Simulation summary

r²SCAN gives Fe5Rh6Zn intermetallic (Immm, No. 71) an average Bader volume of Fe of 10.2 Å3, an average Bader volume of Rh of 16.5 Å3 and an average Bader volume of Zn of 10.7 Å3.
r²SCAN gives Ca5Pt3 intermetallic (P63/mcm, No. 193) an average Bader volume of Ca of 15.2 Å3 and an average Bader volume of Pt of 41.1 Å3.
r²SCAN gives scandium vanadium oxide (Sc6VO12) (R-3, No. 148) an average Bader volume of Sc of 8.4 Å3, an average Bader volume of V of 6.2 Å3 and an average Bader volume of O of 12.8 Å3.
r²SCAN+rVV10 gives C18H11BrN3O4Re (P-1, No. 2) an average Bader volume of Re of 14.1 Å3, an average Bader volume of C of 9.9 Å3, an average Bader volume of O of 19.1 Å3, an average Bader volume of N of 13.3 Å3, an average Bader volume of H of 5.9 Å3 and an average Bader volume of Br of 38.6 Å3.
r²SCAN+U+rVV10 gives Ti2I2BrCl (Pmn21, No. 31) an average Bader volume of Ti of 13.0 Å3, an average Bader volume of I of 45.2 Å3, an average Bader volume of Br of 34.2 Å3 and an average Bader volume of Cl of 30.6 Å3.
r²SCAN predicts that Sc2S3O12 (R-3c, No. 167) has an average Bader volume of Sc of 8.3 Å3, an average Bader volume of S of 3.4 Å3 and an average Bader volume of O of 16.6 Å3.
r²SCAN gives barium magnesium gallium germanide (Ba2Mg3GaGe4) (P-4m2, No. 115) an average Bader volume of Ba of 27.8 Å3, an average Bader volume of Mg of 7.2 Å3, an average Bader volume of Ga of 21.8 Å3 and an average Bader volume of Ge of 35.8 Å3.
r²SCAN gives Sr2Ga intermetallic (C2/m, No. 12) an average Bader volume of Sr of 32.9 Å3 and an average Bader volume of Ga of 52.8 Å3.
r²SCAN+rVV10 predicts that Tl2H2Se (C2/m, No. 12) has an average Bader volume of Tl of 38.7 Å3, an average Bader volume of H of 10.5 Å3 and an average Bader volume of Se of 31.4 Å3.
r²SCAN+U gives Li2NiO2 (Immm) an average Bader volume of Li of 2.9 Å3, an average Bader volume of Ni of 13.3 Å3 and an average Bader volume of O of 13.5 Å3.
r²SCAN+rVV10 predicts that C10H12Cl2N2Si (C2/c, No. 15) has an average Bader volume of N of 12.4 Å3, an average Bader volume of H of 6.8 Å3, an average Bader volume of Si of 4.0 Å3, an average Bader volume of C of 11.0 Å3 and an average Bader volume of Cl of 32.2 Å3.
r²SCAN predicts that cerium iron hydride (CeFeH5) (Immm, No. 71) has an average Bader volume of Ce of 17.7 Å3, an average Bader volume of Fe of 11.1 Å3 and an average Bader volume of H of 5.8 Å3.
r²SCAN+rVV10 gives cesium cadmium bromide (Cs7Cd3Br13) (I4/mcm, No. 140) an average Bader volume of Cs of 39.2 Å3, an average Bader volume of Cd of 19.1 Å3 and an average Bader volume of Br of 41.7 Å3.
r²SCAN gives Ag5Al4 (P-1) an average Bader volume of Ag of 19.1 Å3 and an average Bader volume of Al of 13.1 Å3.
r²SCAN predicts that chromium nickel boride (Cr2Ni3B6) (Amm2, No. 38) has an average Bader volume of Cr of 8.2 Å3, an average Bader volume of Ni of 9.0 Å3 and an average Bader volume of B of 7.2 Å3.
r²SCAN gives AuGe13Si17P (Pm, No. 6) an average Bader volume of Au of 28.1 Å3, an average Bader volume of Ge of 22.6 Å3, an average Bader volume of Si of 19.4 Å3 and an average Bader volume of P of 24.2 Å3.
r²SCAN gives SrHfZrIr2 intermetallic (I-4m2, No. 119) an average Bader volume of Sr of 18.9 Å3, an average Bader volume of Hf of 16.2 Å3, an average Bader volume of Zr of 15.6 Å3 and an average Bader volume of Ir of 31.9 Å3.
r²SCAN predicts that strontium calcium palladium oxide (SrCaPdO3) (Imm2, No. 44) has an average Bader volume of Sr of 15.7 Å3, an average Bader volume of Ca of 12.1 Å3, an average Bader volume of Pd of 15.9 Å3 and an average Bader volume of O of 13.6 Å3.
r²SCAN+rVV10 gives Y2ZrSe5 (Cmcm) an average Bader volume of Y of 15.3 Å3, an average Bader volume of Zr of 14.1 Å3 and an average Bader volume of Se of 38.1 Å3.
r²SCAN gives YIr2Ga2 intermetallic (P4/nmm, No. 129) an average Bader volume of Y of 15.3 Å3, an average Bader volume of Ir of 23.9 Å3 and an average Bader volume of Ga of 13.3 Å3.
r²SCAN+rVV10 gives Ca2InBi5 intermetallic (Cmmm, No. 65) an average Bader volume of Ca of 15.2 Å3, an average Bader volume of In of 27.9 Å3 and an average Bader volume of Bi of 35.4 Å3.
r²SCAN predicts that Sr3Mg9Ag2 intermetallic (Immm, No. 71) has an average Bader volume of Sr of 23.3 Å3, an average Bader volume of Mg of 23.2 Å3 and an average Bader volume of Ag of 54.6 Å3.
r²SCAN gives La2ScMg (P4/mmm) an average Bader volume of La of 33.0 Å3, an average Bader volume of Sc of 31.4 Å3 and an average Bader volume of Mg of 26.9 Å3.
r²SCAN predicts that barium palladium uranium oxide (Ba2PdUO6) (C2/m, No. 12) has an average Bader volume of Ba of 23.8 Å3, an average Bader volume of Pd of 16.9 Å3, an average Bader volume of U of 14.0 Å3 and an average Bader volume of O of 13.9 Å3.